First-principles data

Si2Cl6* → 2 SiCl3* over Br-covered, Si-terminated NbSi2(10-12) at an Br density of 5.2 nm⁻², lateral cell area: 1.53 nm² by harmonic transition-state theory on r2SCAN+rVV10//rev-vdW-DF2 (remark: the same calculation in rev-vdW-DF2 missed its lab check on clean surfaces' barriers; the barrier may be too low, as DFT didn't follow the whole path; may be too fast, as any rise to the separated fragments isn't counted) -> log10 of the reaction probability per collision from the gas (300 °C, if the layer doesn't block it) -13.7
clean Ge(111) 2×2 surface with Ge adatoms, reaction Si3H8(g) → Si2H5* + SiH3* (dissociative adsorption; Si2H5 goes to the Ge rest atom and SiH3 to the Ge adatom) at an adatom and the nearest rest atom (bare Ge and bare Ge), lateral cell area of 1.66 nm² by rev-vdW-DF2//r2SCAN+rVV10 (remark: not checked against measurements) -> adsorption energy before reaction (negative if bound) -0.46 eV, reaction energy (from the separated reactants to the product) -1.10 eV
wz-ZnO with a cation-site Cd concentration of 8.33%, (0001) film, equibiaxial strain -2%, one SQS realization, cell contents Zn44Cd4O48 by DFT-LDA (remark: not checked against measurements) -> electromechanical coupling kt² 5.0 %
zinc-blende GaAs, As_{i} center, net magnetization 0 μB (q = +1), 1 μB (q = 0), metastable geometry for q = 0 by HSE06 hybrid DFT (remark: other motions may carry the capture; one vibration describes it poorly; from an extrapolated curve; such barriers missed their lab check, and real ones can be far lower) -> Marcus capture barrier (hole capture at charge 0) 0.05 eV
substitutional Rh at a lattice site 0.7 Å below the stepped Mo(321) surface by rev-vdW-DF2 -> height of Rh above the clean surface's top atoms -0.84 Å, displacement of Rh from the lattice site 0.09 Å, distance from Rh to the nearest Mo 2.56 Å, Bader charge of Rh -0.82 e, largest displacement of a host atom 0.06 Å
SiH3Cl adsorbed on Si-terminated CoSi2(111) precovered with 3.6 CO per nm², 1.12 nm² cell by RPBE//rev-vdW-DF2 (remark: the same calculation in rev-vdW-DF2 missed its lab check on clean surfaces) -> adsorption energy (negative if bound) 0.19 eV, change in adsorption energy from the clean surface (positive if weaker) 0.05 eV
hydroxylated m-HfO2(001) at a bridging OH coverage of 7.6 nm⁻², surface Hf atom (bonded to 6 O, and to Cl of the adsorbate; 1.1 Å below the adsorbate-free surface's top heavy atom; one of 2 alike) beside reacted AlCl3 (split into AlCl2 (on Hf and O) and Cl (on Hf)), coverage 0.95 × 10¹⁴ cm⁻² by PBEsol ΔSCF on r2SCAN+rVV10 geometries (remark: its lab check passed, but had no case like this; other products may be lower; less sure for a transition metal in a compound) -> core-level Hf 4f7/2 binding-energy shift (relative to the substrate's own line) -0.03 eV
a free-standing (-111) film of 6 cation layers cut from monoclinic (P21/c) Hf0.5Zr0.5O2, Hf and Zr in alternate planes, with 2 H2O taken up on each face, doped with 1 La for Hf and 1 interstitial H per 44 Å² cell, dopants in the second cation layer at the face with the higher vacuum level before doping by r2SCAN on r2SCAN+rVV10 geometries (remark: the same calculation in r2SCAN+rVV10 missed its lab check) -> segregation energy from the film's middle (negative if favorable) -0.038 eV per La
bixbyite In2O3 in No. 206, V_{In}-Mg_{In} associate, 6-fold O-coordinated In site (mean distance 2.18 Å) and 6-fold O-coordinated In site (mean distance 2.19 Å), total magnetic moment 3 μB for q = +1 and 2 μB for q = 0 by r2SCAN meta-GGA (remark: the same atoms are lower as another defect; such barriers missed their lab check, and real ones can be far lower) -> Marcus capture barrier (electron capture at charge +1) 0.62 eV
amorphous SiO2 with 4.1 OH/nm², band of the C-C stretch of CH3 bonded to C (mixed with the N-C stretch of CH3 bonded to N; N-C stretch of CH2 bonded to C and N; the higher in wavenumber of 2 such; one mode per cell) at the reacting site after the step O-H* + (O)2Hf(NEtMe)2* → (O)3Hf(NEtMe)* + HNEtMe (earlier: Hf(NEtMe)4 binds at O-H and loses NEtMe as HNEtMe, then the grafted group loses NEtMe as HNEtMe to another O-H), A_cell = 1.5 nm² by r2SCAN+rVV10 (remark: not checked against measurements; one small patch, and a learned potential made the glass; the product may have lower forms) -> infrared intensity (per cell, field normal to the surface) 54 km/mol
4H-SiC in No. 186, Zn_{Si} center, 4H, hexagonal Si site, charge state -1, 1 unpaired electron, defect concentration 1×10²⁰ cm⁻³, free-carrier scattering neglected by PBEsol (partly with r2SCAN force constants) + T-matrix and Boltzmann transport (remark: the same calculation in r2SCAN missed its lab check on dopants that give free carriers; the defect's scattering is probably a little low; leaves out scattering by the defect's spin or reorientation; rough, as its electronic state depends on the k-points; sensitive to a small gap between the defect's levels) -> lattice thermal conductivity at 300 K (perpendicular to c) 172 W/(m K), lattice thermal conductivity at 300 K (along c) 159 W/(m K)
aqueous-phase redox equilibrium [PtCl(OH)4(H2O)]⁻ + 2 e⁻ + 2 H⁺ ⇌ [PtCl(OH)2(H2O)]⁻ + 2 H2O by ωB97M-V/C-PCM//B3LYP-D4 with no outer waters (remark: the same calculation in ωB97M-V/SMD missed its lab check) -> standard reduction potential vs SHE 1.08 V
H interstitial in amorphous In-W-Zn-O (In:W:Zn = 3:1:2), Δμ = 0 relative to ½H2, E_F = CBM, sample 1 with 155 atoms by HSE06 (relaxed in HSE06) (remark: a learned potential made the glass; not checked against measurements; includes a lasting rearrangement of the glass) -> formation energy at the most stable site (charge -1, as a hydroxyl beside two trapped electrons) -0.49 eV
zinc-blende GaP, As_{Ga} center, total spin moment of 0 μB in the 0 charge state and 1 μB in the -1 charge state by DD-r2SCAN + one-dimensional multiphonon theory with HSE06 coupling (remark: the carrier changes its orbital on the way; such values missed their lab check badly, and real capture can be far faster) -> direct multiphonon capture cross-section at 300 K (electron capture at charge 0) 5.9e-15 cm²
hydroxyl-terminated α-Al2O3(0001) (bridging OH, 15.3 nm⁻²), ordered monolayer of the aminosilane C16H34F3NSi (O-H* + R-SiMe2(NMe2) → O-SiMe2R* + HNMe2, R = 12,12,12-trifluorododecyl) by rev-vdW-DF2 (remark: not checked against measurements; a small difference, which magnifies errors) -> reaction energy per added molecule (on going from 2.04 to 2.56 per nm², negative if favourable) -1.2 eV, reaction energy per added molecule (on going from 2.56 to 3.41 per nm², negative if favourable) 2.5 eV
In-Ga-Zn oxide (amorphous, 10:1:1 metal atomic ratio), O atom (bonded to 3 In at 2.05 to 2.19 Å), pristine, quenched model 6 by LAK on r2SCAN geometries (remark: such values missed their lab check; a learned potential made the glass) -> quadrupole coupling C_Q of ¹⁷O 3.20 MHz
an O vacancy near the interface of amorphous La2O3 on amorphous HfO2, 5.4 Å into the amorphous HfO2 from interface 1, total charge +1, reaction: H in the O vacancy → the vacancy + H on a nearby anion by HSE06 hybrid DFT (remark: one path at one site in one model; not checked against measurements) -> reaction energy (final less initial state) 2.66 eV
interstitial H near the Al2SiO5/GaN(0001) interface, 1.8 Å inside GaN from interface 1, where its (0001) Ga face meets Al2SiO5, bonds to 1 N in charge state +1 and to 1 Ga in charge state -1 by TASK (remark: one site in one model; a metastable level in HSE06; the H stays a proton, with its electrons on the stack's own atoms; the same calculation in HSE06 missed its lab check) -> transition level above valence band of GaN (+1/0) 2.78 eV
Ni in No. 225, vacancy-trapped bromine, FM, equilibrium vacancies, p(HBr) = p(H2) = 1 bar, compound formation neglected by RPBE (remark: not checked against measurements) -> log10 of the solubility in Br atoms per host atom (100 °C) -48.1, log10 of the solubility in Br atoms per host atom (400 °C) -28.5, log10 of the solubility in Br atoms per host atom (800 °C) -19.3
In-Ga-Zn oxide (amorphous, 3:2:1 metal atomic ratio), O atom (neighbours Ga at 1.84 Å (which has 4 O), Zn at 1.96 Å (4 O), In at 2.04 Å (4 O); 2.72 Å from the defect) at an O vacancy (charge +2; the missing O was bonded to 2 In and 1 Zn; nearest metals In at 2.3 Å, In at 2.6 Å, Zn at 2.8 Å, Ga at 2.9 Å and Ga at 3.4 Å), 1 eV smearing, energy calibration from the experimental ZnO peak position by r2SCAN with a full core hole (remark: such values missed their lab check; a learned potential made the glass) -> onset of the O K-edge absorption (where the cross-section reaches 0.25 Mb) 531.49 eV, centroid of the O K-edge absorption (over 528 to 548 eV) 538.70 eV, peak energy of the O K-edge absorption (1st of 3 peaks) 535.1 eV, peak energy of the O K-edge absorption (2nd of 3 peaks) 537.9 eV, peak energy of the O K-edge absorption (3rd of 3 peaks) 547.0 eV
m-ZrO2, Pb_{Zr} center, charge -1, spin 1/2, about C1 symmetry, nucleus: Pb with 7 O at 2.17 to 2.48 Å, part of the defect and with the most spin by PBEsol on HSE06 geometries (remark: this charge is never the stable one) -> net spin on the atom (in its Voronoi cell) 0.285 electrons
Al8SbAs7 in No. 216, Ir_{Al} center, ordered alloy, 16e Wyckoff site, mixed As3Sb1 coordination shell, average bond length 2.49 Å by DD-RSH-CAM -> distance from the Ir atom to its nearest neighbour, As (charge +2) 2.37 Å, displacement of the Ir atom from the lattice site (charge +2) 0.07 Å, distance from the Ir atom to its nearest neighbour, As (charge +1) 2.38 Å, displacement of the Ir atom from the lattice site (charge +1) 0.09 Å, distance from the Ir atom to its nearest neighbour, As (charge 0) 2.38 Å, displacement of the Ir atom from the lattice site (charge 0) 0.23 Å
(100) face of bare copper, ordered monolayer of the thiol C7H8S (R-SH → RS* + ½ H2, R = benzyl), 4.51 molecules per square nanometre, with 2 in the computational cell by BEEF-vdW on rev-vdW-DF2 geometries (remark: not checked against measurements; without the metal adatoms that real thiolates bind) -> reaction energy per molecule (from the uncoated surface and the gas, negative if favourable) -1.23 eV
polar orthorhombic (Pca2_1) ZrO2, La on 6.25% of cation sites, Sc on 6.25% of cation sites, compensating O vacancies on 3.12% of O sites, fully relaxed, single Zr28La2Sc2O62 SQS by r2SCAN+rVV10 (remark: a more distorted form of the stress-free polar phase is lower) -> effective coordination number of La 6.8, mean bond length of La 2.407 Å, effective coordination number of Zr 6.5, mean bond length of Zr 2.141 Å, effective coordination number of Sc 6.1, mean bond length of Sc 2.129 Å